| compound | symmetry | functional | remark | result |
|---|---|---|---|---|
| tetragonal Ir2RhZr | P4/mmm, #123 | r²SCAN | - | Zr-site Vzz -1.75 ×10²¹ V/m²; Zr quadrupolar asymmetry parameter ηQ 0.00; Zr quadrupolar coupling constant CQ (absolute value) 7.43 MHz; highest ν_NQR(Zr) 2.23 MHz; Rh-site Vzz -2.95 ×10²¹ V/m²; Rh quadrupolar asymmetry parameter ηQ 0.00 |
| monoclinic FeNbTi3 | C2/m, #12 | r²SCAN | - | volume 15.7 A^3/atom |
| hexagonal GaNi3Y2 | P6_3/mmc, #194 | r²SCAN | - | imaginary part of the interband dielectric function at 3 eV 13; imaginary part of the interband dielectric function at 5 eV 6.9 |
| hexagonal Ga2Cd3HgY3 | P-62m, #189 | r²SCAN | - | mean Bader atomic volume of yttrium 17.4 Å3; mean Bader atomic volume of mercury 27.5 Å3; mean Bader atomic volume of cadmium 23.6 Å3; mean Bader atomic volume of gallium 26.9 Å3 |
| monoclinic SrAgRbI4 | P2_1/m, #11 | r2SCAN+rVV10 | - | Sr-site Vzz -3.83 ×10²¹ V/m²; Sr quadrupolar asymmetry parameter ηQ 0.98; Sr quadrupolar coupling constant CQ (absolute value) 28.3 MHz; highest ν_NQR(Sr) 4.32 MHz |
| tetragonal Au4HfY | P4/mmm, #123 | r²SCAN | - | unscreened free-carrier plasma energy ħω_p 3.86 eV; smallest eigenvalue of the unscreened plasma frequency tensor 2.36 eV; ħω of the lowest plasmon 11.16 eV; solar absorptance of an opaque sample 50 %; T_lum (film thickness 10 nm) 23 %; hyperbolic window width 0.00 eV |
| triclinic C13H10O3 | P-1, #2 | r2SCAN+rVV10 | - | hole eff. mass (4° from [01−1]) 3.0 m_e; hole eff. mass (15° from [1−1−1]) 47 m_e |
| Cs3Ca2Br4Cl3 | Immm | r2SCAN+rVV10 | - | Ca-site Vzz 0.84 ×10²¹ V/m²; Ca quadrupolar asymmetry parameter ηQ 0.38; Ca quadrupolar coupling constant CQ (absolute value) 0.832 MHz; highest ν_NQR(Ca) 0.176 MHz |
| rhombohedral SnIn3K3S8 | R-3m, #166 | HSE06 | - | theoretical energy band gap 2.33 eV |
| monazite-type calcium selenate | P2_1/c, #14 | r²SCAN | - | second-order elastic constant C46 -3.6 GPa |
| NaTl2F7 | R-3m | r2SCAN + SOC | - | energy separation of the spin-split valence bands 0.00 meV; α (VB spin splitting) 0.00 eV Å; conduction-band spin splitting 0.00 meV; conduction band spin splitting parameter αc 0.00 eV Å |
| cubic silver tetrathioarsenate | P-43n, #218 | r²SCAN | - | crystallographic density Dx 5.05 g/cm3 |
| tetragonal TiCdAg2S4 | I-42m, #121 | HSE06 | - | theoretical energy band gap 1.78 eV |
| orthorhombic InKCs2Cl5 | Cmc2_1, #36 | r2SCAN+rVV10 | - | partial DOS of In 5s states at EF per eV and In atom 0.32; partial DOS of In 5p states at EF per eV and In atom 0.070; partial DOS of Cl 3p states at EF per eV and Cl atom 0.041 |
| tetragonal Al3CuMn2 | P4/mmm, #123 | r²SCAN | metallic, and in good metals electrons carry most of the heat | K/μ 1.50; longitudinal sound velocity 6.33 km s⁻¹; transverse sound velocity 3.76 km s⁻¹; average elastic wave velocity vm 4.16 km s⁻¹; Debye temperature TD 521 K; κph,min 1.4 W m⁻¹ K⁻¹ |
| LaNi4In | Cmmm | r²SCAN | - | hyperbolic window width 0.00 eV; mean imaginary part of the interband dielectric function from 800 to 2500 nm 48 |
| tetragonal HfKRb2OF5 | I4mm, #107 | r²SCAN | - | electron eff. mass (ab plane) 0.54 m_e; electron effective mass along c 0.53 m_e |
| rhombohedral GdBaO2 | R-3m, #166 | r²SCAN | - | volume 17.4 A^3/atom |
| orthorhombic IrCo2 | Cmcm, #63 | r²SCAN | - | imaginary part of the interband dielectric function at 3 eV 18; imaginary part of the interband dielectric function at 5 eV 7.3 |
| Mg3InGa12 | P4/mmm | r²SCAN | - | distance between nearest gallium atoms 2.93 Å; In–Ga nearest-neighbor distance 2.93 Å; Mg–Ga nearest-neighbor distance 2.93 Å |
| monoclinic Ni3TeSe | P2_1/m, #11 | r²SCAN | - | Ni–Se nearest-neighbor distance 2.40 Å; Ni–Te nearest-neighbor distance 2.49 Å |
| tetragonal GaAgCa4 | P4/mmm, #123 | r²SCAN | - | ε1 at 633 nm -9.2; imaginary relative permittivity (2nk) at 633 nm 5.4 |
| CaRh2TeO6 | R3 | HSE06 | - | theoretical smallest direct band-gap energy Eg,dir 2.47 eV; theoretical band gap including spin-orbit coupling 1.93 eV; theoretical direct band gap with SOC 2.43 eV |
| triclinic C12H17NO3S | P-1, #2 | r2SCAN+rVV10 | - | effective mass of holes at 12° to the a-axis 13 m_e; effective mass of holes at 12° to the ac-plane normal 27 m_e; hole effective mass mh* at 8° from the (001) normal 42 m_e |
| tetragonal V2ZnO4 | I4_1/a, #88 | r2SCAN+U | - | V quadrupolar coupling constant CQ (absolute value) 9.02 MHz; highest ν_NQR(V) 1.92 MHz; O-site Vzz 2.27 ×10²¹ V/m²; O quadrupolar asymmetry parameter ηQ 0.61; O quadrupolar coupling constant CQ (absolute value) 1.40 MHz; highest ν_NQR(O) 0.396 MHz |
| orthorhombic InMgSb | Pnma, #62 | r2SCAN+rVV10 | - | In quadrupolar coupling constant CQ (absolute value) 28.3 MHz; highest ν_NQR(In) 4.67 MHz; Sb-site Vzz -9.77 ×10²¹ V/m²; Sb quadrupolar asymmetry parameter ηQ 0.68; Sb quadrupolar coupling constant CQ (absolute value) 128 MHz; highest ν_NQR(Sb) 35.8 MHz |
| Ag3ZnF7 | Cm | r²SCAN | - | bulk modulus 57 GPa |
| cubic Ir7Ti4Si6 | Im-3m, #229 | r²SCAN | - | mean Bader effective charge QB of Ti 1.60 e; mean Bader effective charge QB of Ir -1.54 e; mean Bader effective charge QB of Si 0.73 e |
| tetragonal InPd7As2 | I4/mmm, #139 | r²SCAN | - | In-site Vzz -1.43 ×10²¹ V/m²; In quadrupolar asymmetry parameter ηQ 0.00; In quadrupolar coupling constant CQ (absolute value) 26.6 MHz; highest ν_NQR(In) 4.44 MHz; As-site Vzz -1.81 ×10²¹ V/m²; As quadrupolar asymmetry parameter ηQ 0.00 |
| monoclinic C14H12CuN6NiO2 | C2/c, #15 | r2SCAN+rVV10 | - | second-order elastic constant C44 21.6 GPa; second-order elastic constant C55 22.7 GPa; second-order elastic constant C66 26.4 GPa; second-order elastic constant C15 20.3 GPa; second-order elastic constant C25 25.0 GPa; second-order elastic constant C35 19.6 GPa |
| tetragonal Rh2ZrSc | P4/mmm, #123 | r²SCAN | - | volume 17.2 A^3/atom |
| hexagonal Pt3Ba7 | P6_3mc, #186 | r²SCAN | - | mean Bader atomic volume of barium 38.4 Å3; mean Bader atomic volume of platinum 44.2 Å3 |